ZrRh3Zn2(10-10) surface (space group #164), t_film = 7.5 Å | HSE06 | work function: 3.9 eV
TiPt7(100) surface (space group #139), t_film = 7.8 Å | LDA | work function: 5.5 eV
NbMo4(100) surface (space group #87), t_film = 10.6 Å | SCAN+rVV10 | work function: 4.3 eV
Ni6In2N(111) surface (space group #225), t_film = 8.7 Å | r2SCAN | work function: 4.8 eV
Y3RhIn2Al3(10-10) surface (space group #189), t_film = 6.2 Å | PBEsol | work function: 3.4 eV
Zr5Te4(001) surface (space group #87), t_film = 7.6 Å | r2SCAN+SOC | work function: 3.6 eV
Cu7In6 (space group R-3m), (10-11) surface, 13.3 Å film | PBEsol | work function: 4.2 eV
FeSi, film with its surfaces parallel to the (110) planes, film thickness ~14 Å | r2SCAN | work function: 5.0 eV
MnFe7 (space group I4/mmm), (100) surface, 5.9 Å film | r2SCAN (remark: doubtful) | work function: 4.7 eV
Pd7Ag2(10-11) surface (space group #162), t_film = 10.6 Å | PBEsol | work function: 4.9 eV
Cu2SnP2(10-11) surface (space group #164), t_film = 11.8 Å | HISS | work function: 4.7 eV
Ti4Ru5Al(101) surface (space group #123), t_film = 6.0 Å | vdW-DF3-opt1 | work function: 3.9 eV